compound & case & functional & remark & transition-state energy (relative to the separated reactants) [eV] & activation barrier (from the adsorbed state) [eV] \\
\hline
amorphous SiO$_2$ with 4.1×10¹⁴ OH/cm² & reaction [C4H12NSi]* + Ru(PhEt)(Et-chd) → [C4H12NSi]Ru(PhEt)* + Et-chd (Ru(PhEt)(Et-chd) = (1-ethyl-1,4-cyclohexadiene)(ethylbenzene)ruthenium) at a full inhibitor layer of bis(dimethylamino)dimethylsilane (bound by SiMe2(NMe2)2 + H* → SiC4H12N* + C2H7N; 2.1 per nm²), less one molecule per cell,, 1.45 nm² periodic slab model & rev-vdW-DF2//r²SCAN+rVV10 & not checked against measurements; a spectator ligand has slipped on or left its metal; from a constrained structure, not a true saddle; one patch of a glass that a learned potential made; the reference layer relaxed to a lower form; the slab has a lower form; the true top may be higher & 2.60 & 3.57 \\